orthorhombic ordered TiSi0.5Ge0.5 (Cmmm, no. 65); r2SCAN; density of states within about 0.2 eV of the Fermi level 0.563 states/eV per atom
trigonal Se3TaTeW (P3m1, no. 156), [0001]–[1-100] shear strain: +4.5%; r²SCAN+rVV10; density of states within about 0.2 eV of the Fermi level 0.491 states/eV per atom
orthorhombic CHf2N3Ta2 (Pmmm, no. 47); r2SCAN; density of states within about 0.2 eV of the Fermi level 0.322 states/eV per atom
SrNi3 (R-3m); PBEsol; density of states within about 0.2 eV of the Fermi level 0.986 states/eV per atom; mean Fermi velocity 2.717 10⁵ m/s; shear modulus (Hill average) 39.57 GPa; Young's modulus (Hill average) 102.6 GPa; elastic constant C11 221.2 GPa; elastic constant C12 70.37 GPa
trigonal Mo2Se6Ti (P3m1, no. 156), (0001) in-plane biaxial strain of -1.5%, no out-of-plane cell relaxation; rVV10; density of states within about 0.2 eV of the Fermi level 0.186 states/eV per atom; energy relative to the unstrained cell 5.926 meV/atom; mean in-plane stress, positive in tension -3.020 GPa
cubic CaGaTiZn (F-43m, no. 216); TPSS; density of states within about 0.2 eV of the Fermi level 0.738 states/eV per atom; mean Fermi velocity 2.473 10⁵ m/s; spin polarisation near the Fermi level 34.47 %; largest spin moment on one atom 0.792 μB
ZrV4W (F-43m), at 9 GPa; r²SCAN+rVV10; density of states within about 0.2 eV of the Fermi level 1.327 states/eV per atom
tetragonal Ir4Mg3Ti (P4/mmm, no. 123); HSE06; density of states within about 0.2 eV of the Fermi level 0.282 states/eV per atom
Zr3TiO (Pm-3m); BLYP; density of states within about 0.2 eV of the Fermi level 0.853 states/eV per atom
BeCu4S4Te (R3m); r2SCAN; density of states within about 0.2 eV of the Fermi level 0.559 states/eV per atom
orthorhombic Pt (Cmcm, no. 63); N12; density of states within about 0.2 eV of the Fermi level 1.874 states/eV per atom; mean Fermi velocity 3.692 10⁵ m/s; energy relative to the fcc structure 56.65 meV/atom
tetragonal AsLaRu2Si (I4mm, no. 107), -0.5% equibiaxial strain in (001); r2SCAN; density of states within about 0.2 eV of the Fermi level 0.433 states/eV per atom; energy relative to the unstrained cell 0.930 meV/atom; mean in-plane stress, positive in tension -1.572 GPa
tetragonal GaGeNi2Sr2 (P4mm, no. 99); r²SCAN-L; density of states within about 0.2 eV of the Fermi level 0.812 states/eV per atom
tetragonal Cu2Ge2La (I4/mmm, no. 139); LDA+U; density of states within about 0.2 eV of the Fermi level 0.281 states/eV per atom
HfTaS3Se (P3m1); LDA; density of states within about 0.2 eV of the Fermi level 0.400 states/eV per atom
Cu3Au-type MnPd3; revTPSS; density of states within about 0.2 eV of the Fermi level 0.919 states/eV per atom; mean Fermi velocity 3.454 10⁵ m/s; spin polarisation near the Fermi level -12.83 %; largest spin moment on one atom 3.877 μB [lab value: MnPd3 (tetragonal, I4/mmm): ordered moment 4.1 μB (for Mn, 77 K)]
Mg2RhAl3 (R-3m); PBEsol; density of states within about 0.2 eV of the Fermi level 0.331 states/eV per atom; shear modulus (Hill average) 61.44 GPa; Young's modulus (Hill average) 152.3 GPa; elastic constant C11 163.9 GPa; elastic constant C12 54.97 GPa; elastic constant C13 55.70 GPa
orthorhombic PdSb2 (Pnnm, no. 58), uniaxially strained by -2.4% along [010]; r2SCAN; density of states within about 0.2 eV of the Fermi level 0.343 states/eV per atom; energy relative to the unstrained cell 6.179 meV/atom; uniaxial stress, positive in tension -3.613 GPa
hexagonal B6V2Zr (P6/mmm, no. 191), with the lattice vectors of NbV2B6; WC; density of states within about 0.2 eV of the Fermi level 0.350 states/eV per atom
cubic CdTaTi2 (Fm-3m, no. 225); LDA (VWN); density of states within about 0.2 eV of the Fermi level 1.183 states/eV per atom; mean Fermi velocity 2.555 10⁵ m/s
orthorhombic ordered Hf0.5Ti0.5Ge2 (Amm2, no. 38); LDA (VWN); density of states within about 0.2 eV of the Fermi level 0.338 states/eV per atom
tetragonal AlAuPd2 (P4/mmm, no. 123); MS-B86bl; density of states within about 0.2 eV of the Fermi level 0.313 states/eV per atom; mean Fermi velocity 8.414 10⁵ m/s
L12 Pt3Sn (Pm-3m), +2% biaxial strain in the (001) plane; PBEsol; density of states within about 0.2 eV of the Fermi level 0.283 states/eV per atom; mean Fermi velocity 3.360 10⁵ m/s; energy relative to the unstrained cell 9.156 meV/atom; mean in-plane stress, positive in tension 4.321 GPa
rhombohedral Al5W (R32, no. 155); LDA; density of states within about 0.2 eV of the Fermi level 0.258 states/eV per atom
La4PtIn3 (Pmm2); HSE12s; density of states within about 0.2 eV of the Fermi level 0.711 states/eV per atom
rhombohedral NSnY2 (R-3m, no. 166); r²SCAN+D3(BJ); density of states within about 0.2 eV of the Fermi level 0.261 states/eV per atom; mean Fermi velocity 6.131 10⁵ m/s
tetragonal GaMgRu (I4mm, no. 107); optB88-vdW; density of states within about 0.2 eV of the Fermi level 0.468 states/eV per atom; mean Fermi velocity 4.248 10⁵ m/s
tetragonal B2La2N2NiRh (P-4m2, no. 115); r2SCAN; density of states within about 0.2 eV of the Fermi level 0.277 states/eV per atom
trigonal AlIn2NSb2 (P3m1, no. 156), pressure: 2 GPa; r²SCAN+rVV10; density of states within about 0.2 eV of the Fermi level 0.163 states/eV per atom
Cd2STe (Cm); PBEsol; density of states within about 0.2 eV of the Fermi level 0.187 states/eV per atom; mean Fermi velocity 5.242 10⁵ m/s
tetragonal ScTaY (I4mm, no. 107); MS-PBEl; density of states within about 0.2 eV of the Fermi level 1.121 states/eV per atom; mean Fermi velocity 2.747 10⁵ m/s
orthorhombic B4GaP4Sb (Imm2, no. 44); r2SCAN; density of states within about 0.2 eV of the Fermi level 0.021 states/eV per atom